Within PBE0-D3(BJ)/SMD//B3LYP-D4, the NH3-assisted hydrolysis of the Si–Si bond in the silicon cluster model SiF3-SiH3 in aqueous solution (extra explicit waters: 3, etchant: 1 M, mechanism: associative, path: alternative to the lowest found) (remark: this method missed its lab check) is found to have a ΔG‡(25 °C, largest rise from reactants or any earlier minimum) of 73.9 kJ/mol.
NH4⁺-assisted cleavage by F⁻ of the Ge–Si bond in a Ge(OH)3-SiH3 cluster representing SiGe in water (3 more waters included explicitly, 1 mol dm⁻³ etchant with its components already associated, proceeds associatively) was studied in LC-ωPBE-D3(BJ)/SMD//B3LYP-D4 (remark: this method missed its lab check; ωB97M-V's barriers for Ge and SiGe are far above those from measured etch rates), where its ΔG‡(25 °C, largest rise from reactants or any earlier minimum) equals 165.1 kJ/mol and its log10 of the Eyring rate constant per bond (s⁻¹) at 25 °C and 1 M preassociated etchant equals -16.1.
Within ωB97M-V/SMD//B3LYP-D4, Si-O bond breaking by HF(aq) in SiO2 modeled as a Si(OH)2F-OSi(OH)3 cluster (extra explicit waters: 4, etchant: 1 M, mechanism: associative, path: alternative to the lowest found) (remark: this method missed its lab check) is found to have a ΔG‡(25 °C, largest rise from reactants or any earlier minimum) of 40.2 kJ/mol.
Within PBE0-D3(BJ)/SMD//B3LYP-D4, Ge–H bond cleavage by H2O in the Ge(GeH3)(SiH3)2–H cluster model of SiGe in aqueous solution (direct pathway with no adduct intermediate, in pure water, 3 extra water molecules treated explicitly) (remark: this method missed its lab check; ωB97M-V's barriers for Ge and SiGe are far above those from measured etch rates) is found to have a ΔG‡(25 °C, largest rise from reactants or any earlier minimum) of 184.1 kJ/mol and a common logarithm of the transition-state theory (TST) rate per bond per second in pure water at 25 °C of -19.5.
Within PBE0-D3(BJ)/SMD//B3LYP-D4, the wet-etch step in which H2O2 cleaves the In-N bond of In(OH)2(H2O)-NHIn(OH)2(H2O), a cluster representing InN, in water without breaking its own O-O bond (microsolvated by 3 extra waters, 1 mol/L etchant, metal binds the entering ligand first) (remark: this method missed its lab check; the metal has fewer neighbors than in many solids, so may react far more easily than its film; the metal may hold too few waters; ωB97M-V's barriers on metals are below measured ones; forms with a further bridge, which can be much lower, were left out) is found to have a ΔG‡(25 °C, largest rise from reactants or any earlier minimum) of 56.9 kJ/mol and a log10 of the Eyring rate constant per bond (s⁻¹) at 25 °C and 1 M etchant of 2.8.
the aqueous cleavage of the Si-N bond of Si(OH)3-NH2 (a cluster model of silicon nitride) by OH⁻ (2 further explicit waters, etchant at 1 mol/L, associative path) was studied in DLPNO-CCSD(T)/CBS//B3LYP-D4 plus ωB97M-V/SMD solvation (remark: this method missed its lab check; ωB97M-V's Si-N barriers are far below those from measured etch rates), where its ΔG‡(25 °C, largest rise from reactants or any earlier minimum) equals 48.2 kJ/mol and its log10 of the Eyring rate constant per bond (s⁻¹) at 25 °C and 1 M etchant equals 4.4.
water-induced Si–F scission in Si(OH)3-F under aqueous conditions (in pure water, 2 extra waters treated explicitly, associative pathway other than the most favorable one found) was studied in r2SCAN-D4/SMD//B3LYP-D4 (remark: this method missed its lab check), where its ΔG‡(25 °C, largest rise from reactants or any earlier minimum) equals 74.4 kJ/mol.
Within r2SCAN-D4/SMD//B3LYP-D4, GeH(OH)2-GeH3 + F⁻ + NH4⁺ in water, Ge-Ge bond cleavage (cluster model of germanium) (3 additional explicit water molecules, 1 M preassociated etchant, alternative associative pathway, not the lowest path found) (remark: this method missed its lab check; ωB97M-V's barriers for Ge and SiGe are far above those from measured etch rates) is found to have a ΔG‡(25 °C, largest rise from reactants or any earlier minimum) of 113.1 kJ/mol.